DFT results

Ga4PN3 (P-43m) by CHGNet 0.3.0 (machine-learned potential) => energy of mixing from GaP and GaN in the F-43m structure 252.3 meV/atom